Relaxed structures from a DFT study of interstitial H in BAs (F-43m)

They can include metastable forms, forms that only their symmetry keeps from distorting, and reference structures, such as a clean host or a free molecule. Many lattices were held, and may come from another functional. Learned potentials proposed many of the starting structures, and made any amorphous part.

A supercell with the defect (32 As, 32 B and 1 H atoms, charge -1), relaxed in r2SCAN:
65
Lattice="0 9.569 0 -9.569 0 0 0 0 9.569" pbc="T T T"
B -0.001 4.784 0.001
As -8.378 1.192 1.19
As -3.594 1.191 1.191
As -5.987 3.612 1.172
As -1.201 3.583 1.201
As -8.372 5.981 1.197
As -3.592 5.976 1.19
As -5.981 8.373 1.198
As -1.172 8.366 1.172
B -4.812 2.435 2.35
B -2.35 9.541 2.35
B -7.189 0.003 2.388
B -9.567 2.39 2.395
B -7.175 4.791 2.391
B -2.395 4.787 2.395
B -9.562 7.178 2.391
B -4.782 7.164 2.388
As -6.021 1.248 3.537
As -3.536 8.332 3.537
As -1.191 1.191 3.593
As -8.378 3.594 3.592
As -3.594 3.594 3.594
As -5.987 5.986 3.599
As -1.191 5.976 3.592
As -8.367 8.366 3.599
H -3.713 1.072 3.712
B -4.406 0.378 4.406
B -9.561 0.001 4.784
B -7.189 2.396 4.782
B -2.35 2.435 4.812
B -9.558 4.796 4.786
B -4.784 4.792 4.784
B -7.172 7.181 4.812
B -2.388 7.164 4.782
As -8.367 1.186 5.987
As -3.537 1.248 6.02
As -5.981 3.586 5.981
As -1.172 3.612 5.987
As -8.368 5.985 5.974
As -3.599 5.987 5.987
As -5.962 8.391 5.962
As -1.198 8.373 5.981
B -2.389 0.003 7.189
B -9.562 2.394 7.175
B -4.782 2.396 7.189
B -7.174 4.79 7.174
B -2.391 4.791 7.175
B -9.563 7.179 7.174
B -4.813 7.182 7.172
B -7.172 9.541 7.172
As -5.987 1.186 8.367
As -1.191 1.192 8.378
As -8.372 3.587 8.372
As -3.592 3.594 8.378
As -5.974 5.986 8.368
As -1.197 5.981 8.372
As -8.368 8.38 8.368
As -3.599 8.366 8.367
B -4.784 0.001 9.561
B -7.175 2.394 9.562
B -2.394 2.39 9.567
B -4.786 4.796 9.558
B -7.174 7.179 9.564
B -2.391 7.178 9.562
B -9.558 9.567 9.558

A supercell with the defect (32 As, 32 B and 1 H atoms, charge -1), relaxed in HSE06:
65
Lattice="0 9.569 0 -9.569 0 0 0 0 9.569" pbc="T T T"
B -0.001 4.783 0.001
As -8.378 1.192 1.191
As -3.594 1.19 1.192
As -5.987 3.612 1.173
As -1.201 3.583 1.202
As -8.373 5.981 1.198
As -3.593 5.976 1.191
As -5.981 8.372 1.198
As -1.172 8.366 1.173
B -4.811 2.435 2.35
B -2.35 9.542 2.35
B -7.188 0.001 2.389
B -9.566 2.39 2.395
B -7.175 4.791 2.391
B -2.395 4.787 2.395
B -9.563 7.178 2.391
B -4.783 7.166 2.389
As -6.018 1.248 3.537
As -3.537 8.335 3.537
As -1.191 1.19 3.594
As -8.378 3.593 3.593
As -3.594 3.593 3.594
As -5.989 5.986 3.6
As -1.192 5.976 3.593
As -8.367 8.365 3.6
H -3.695 1.09 3.695
B -4.39 0.394 4.39
B -9.561 0.001 4.784
B -7.188 2.396 4.784
B -2.349 2.435 4.811
B -9.558 4.795 4.787
B -4.784 4.793 4.784
B -7.175 7.179 4.814
B -2.389 7.166 4.784
As -8.367 1.184 5.989
As -3.537 1.247 6.017
As -5.981 3.586 5.981
As -1.172 3.612 5.988
As -8.37 5.983 5.975
As -3.6 5.986 5.989
As -5.964 8.389 5.963
As -1.198 8.372 5.981
B -2.389 0.001 7.188
B -9.563 2.393 7.175
B -4.783 2.395 7.187
B -7.175 4.789 7.175
B -2.391 4.791 7.175
B -9.565 7.178 7.175
B -4.814 7.179 7.174
B -7.174 9.54 7.174
As -5.988 1.184 8.367
As -1.192 1.192 8.378
As -8.373 3.586 8.373
As -3.593 3.592 8.378
As -5.976 5.984 8.37
As -1.198 5.981 8.373
As -8.37 8.378 8.37
As -3.6 8.365 8.367
B -4.784 0.001 9.561
B -7.175 2.393 9.563
B -2.395 2.39 9.567
B -4.787 4.795 9.558
B -7.175 7.178 9.565
B -2.391 7.179 9.563
B -9.558 9.567 9.558

A supercell with the defect (32 As, 32 B and 1 H atoms, charge -1), relaxed in PBEsol:
65
Lattice="0 9.569 0 -9.569 0 0 0 0 9.569" pbc="T T T"
B -2.395 2.389 0
B -0.001 4.784 0.001
As -8.379 1.193 1.19
As -3.595 1.189 1.195
As -5.987 3.611 1.174
As -1.202 3.582 1.202
As -8.372 5.982 1.196
As -3.592 5.974 1.19
As -5.981 8.372 1.198
As -1.174 8.366 1.174
B -7.192 0.003 2.386
B -4.808 2.43 2.355
B 0.001 2.389 2.395
B -7.176 4.791 2.39
B -2.395 4.785 2.395
B -9.563 7.177 2.39
B -4.781 7.161 2.386
B -2.354 9.545 2.355
As -6.028 1.249 3.536
As -3.536 8.326 3.536
As -1.194 1.189 3.595
As -8.379 3.594 3.592
As -3.595 3.59 3.595
As -5.987 5.985 3.597
As -1.19 5.974 3.592
As -8.368 8.366 3.597
H -3.717 1.068 3.717
B -4.432 0.353 4.432
B -9.561 0.001 4.784
B -7.192 2.399 4.782
B -2.355 2.43 4.808
B -9.556 4.797 4.785
B -4.784 4.793 4.784
B -7.167 7.186 4.805
B -2.386 7.161 4.782
As -5.945 8.408 5.944
As -8.368 1.187 5.987
As -3.536 1.248 6.027
As -5.981 3.587 5.981
As -1.174 3.611 5.987
As -8.364 5.989 5.972
As -3.597 5.985 5.987
As -1.198 8.372 5.981
B -2.386 0.003 7.192
B -9.562 2.395 7.176
B -4.781 2.398 7.192
B -7.173 4.792 7.173
B -2.39 4.791 7.176
B -9.561 7.18 7.173
B -4.806 7.187 7.167
B -7.167 9.548 7.167
As -5.987 1.187 8.368
As -1.19 1.193 8.379
As -8.372 3.589 8.372
As -3.591 3.594 8.379
As -5.972 5.99 8.364
As -1.196 5.982 8.372
As -8.364 8.381 8.364
As -3.597 8.367 8.368
B -9.557 0 9.556
B -4.783 0.001 9.561
B -7.176 2.395 9.563
B -4.785 4.797 9.556
B -7.173 7.18 9.562
B -2.39 7.178 9.563

A supercell with the defect (32 As, 32 B and 1 H atoms, charge -1), relaxed in RPBE:
65
Lattice="0 9.569 0 -9.569 0 0 0 0 9.569" pbc="T T T"
B -2.395 2.389 0
B -0.001 4.784 0.001
As -8.379 1.193 1.19
As -3.595 1.19 1.194
As -5.987 3.612 1.173
As -1.201 3.583 1.202
As -8.372 5.982 1.196
As -3.591 5.975 1.19
As -5.981 8.372 1.199
As -1.173 8.366 1.173
B -7.193 0.002 2.387
B -4.81 2.431 2.354
B 0.001 2.389 2.395
B -7.176 4.791 2.39
B -2.395 4.785 2.395
B -9.563 7.177 2.39
B -4.783 7.161 2.387
B -2.353 9.544 2.353
As -6.029 1.248 3.537
As -3.537 8.325 3.537
As -1.194 1.19 3.595
As -8.379 3.594 3.591
As -3.595 3.59 3.595
As -5.988 5.985 3.598
As -1.19 5.975 3.591
As -8.368 8.366 3.598
H -3.718 1.067 3.718
B -4.425 0.36 4.424
B -9.562 0.001 4.784
B -7.193 2.398 4.783
B -2.353 2.431 4.81
B -9.556 4.797 4.785
B -4.784 4.792 4.784
B -7.167 7.187 4.807
B -2.386 7.161 4.783
As -5.942 8.411 5.941
As -8.368 1.187 5.988
As -3.537 1.247 6.028
As -5.981 3.586 5.981
As -1.173 3.612 5.987
As -8.364 5.99 5.973
As -3.598 5.985 5.987
As -1.198 8.372 5.981
B -2.387 0.002 7.192
B -9.563 2.394 7.176
B -4.783 2.398 7.193
B -7.173 4.792 7.174
B -2.39 4.791 7.176
B -9.562 7.18 7.174
B -4.808 7.187 7.166
B -7.166 9.546 7.166
As -5.987 1.187 8.368
As -1.19 1.193 8.379
As -8.372 3.589 8.372
As -3.591 3.594 8.379
As -5.972 5.99 8.364
As -1.196 5.982 8.372
As -8.363 8.38 8.364
As -3.598 8.366 8.368
B -4.784 0.001 9.562
B -7.176 2.394 9.563
B -4.785 4.797 9.556
B -7.173 7.18 9.562
B -2.39 7.178 9.563
B -9.556 9.568 9.556
